With HSE06, we obtain for rhombohedral HfGeN2 in R3m a calculated E_gap of 1.07 eV. Calculations on NaTl-type lithium aluminide with PBEsol yield a volume of 15.8 Å3/atom. Calculations on NaCl-type hafnium carbide (uniaxial strain ε = +1.5% along [001]) with PET-OMAD-S (machine-learned potential) yield a softest optical mode frequency at q = 0 (negative if unstable) of 348.5 1/cm. With PBEsol, we obtain for orthorhombic ordered Sr0.5Ca0.5Fe2As2 in Cmmm a volumetric mass density of 6.563 g/cm³, a ⟨d_NN⟩ of 2.461 angstrom, an a of 5.591 angstrom, a b of 10.53 angstrom, a lattice parameter c of 5.593 angstrom and a mean bond length at the Sr site for 16-fold coordination of 3.231 angstrom.